Simulation summary

orthorhombic ordered Hf$_{0.75}$Zr$_{0.25}$O$_2$ (Pmm2) (biaxially strained by +2.4% in the (100) plane, cell otherwise fixed) was studied in DFT-PBE, where its m$_e$* equals 1.13 mₑ.
monoclinic Al$_5$InN$_6$ (Cm) was studied in PBEsol+D3(BJ), where its m$_e$* equals 0.31 mₑ.